Compound & Space group & System & Method & Remark & Result \\
\hline
Ag$_{3}$BiSe$_{3}$ & R3c & - & r2SCAN+rVV10 & - & D$_{calc}$ 7.61 g/cm^3; energy relative to competing phases 46 meV atom⁻¹; cohesive energy of the solid 3.08 eV per atom \\
Ga2MoO6 & P42/mnm & - & r2SCANh & - & calculated VBM–CBM gap 1.85 eV \\
Ti5Nb2O14 & P42/mnm & neutral O vacancy & r²SCAN & - & total magnetic moment difference (cell with one vacancy minus perfect cell) 0.24 Bohr magnetons \\
Er$_{8}$Mn$_{3}$Mo$_{5}$O$_{28}$ & C2 & - & r2SCAN+U & - & D$_{calc}$ 7.59 g/cm^3; energy relative to competing phases 11 meV atom⁻¹ \\
Ga$_{4}$GeSb$_{2}$Se & I$\bar{4}$2m & - & r²SCAN & - & rigidity modulus 34 GPa; elastic modulus 85 GPa \\
CaInBr$_{3}$ & Cmcm & - & r2SCAN+rVV10 & - & B$_{0}$ 24 GPa \\
Zn$_{2}$TiO$_{4}$(110) slab & P4$_{3}$22 & - & r2SCAN+rVV10 & - & surface energy σ 1.28 J m⁻² \\
SrPd$_{4}$Te$_{2}$(211) slab & P4$_{2}$/mnm & - & r²SCAN & - & energy of oxygen adsorption with the regularized-restored SCAN (r²SCAN) functional 0.93 eV; ΔE_CO* (r2SCAN) -1.59 eV; atomic oxygen adsorption energy minus CO adsorption energy from the r²SCAN meta-GGA 2.515 eV \\
Cd$_{3}$Ga$_{2}$Te$_{6}$ & C2 & - & DD-RSH-CAM with spin-orbit coupling & - & calculated VBM–CBM gap 1.55 eV \\
Bi$_{14}$MoO$_{24}$ & P1 & - & HSE06 & - & calculated minimum direct band gap 3.86 eV \\
YPd3S4 & Pm-3n & - & r2SCAN+rVV10 & - & rigidity modulus 28 GPa; elastic modulus 78 GPa \\
CaPd2Au4 & I4/mmm & - & r²SCAN & - & rigidity modulus 34 GPa; elastic modulus 94 GPa \\
Ag2GaAlS4 & I-4 & - & r2SCAN+rVV10 & - & V/N 21.1 Å³/atom \\
majindeite (Mg$_{2}$Mo$_{3}$O$_{8}$) & - & - & r²SCAN & - & net magnetization 0.00 μB/atom \\
Ba$_{16}$O$_{15}$S & Im$\bar{3}$m & - & r2SCAN0 & - & D$_{calc}$ 5.89 g/cm^3; energy relative to competing phases 38 meV atom⁻¹ \\
Fe4AlSi3 & P4/mmm & - & r²SCAN & - & energy cost of the most favourable interchange of two atoms of different species -0.01 eV \\
eta-W$_{3}$Mn$_{3}$C & - & - & r²SCAN & - & energy cost of the most favourable interchange of two atoms of different species 0.60 eV \\
TiNiAs$_{2}$ & P$\bar{3}$m1 & - & r²SCAN & - & net magnetization 0.00 μB/atom \\
Ba7CaNb4V4O24 & Cm & - & r2SCAN+U & - & rigidity modulus 100 GPa; elastic modulus 249 GPa \\
Y$_{4}$AgTe & Pnma & - & r2SCAN+rVV10 & the magnetic order is undecided & net magnetization 0.00 μB/atom \\
chalcopyrite BeGeP$_{2}$ & - & - & HSE06 & - & calculated minimum direct band gap 1.93 eV \\
La$_{3}$Tl & Pm$\bar{3}$m & - & r²SCAN & - & E$_{form}$ -0.32 eV per atom \\
alpha-Ti$_{3}$SiC$_{2}$ & - & - & r²SCAN & - & average energy of a set of vacancies 2.91 eV \\
Er$_{2}$Ni$_{5}$B$_{4}$ & C2/m & - & r²SCAN & - & E$_{form}$ -0.55 eV per atom \\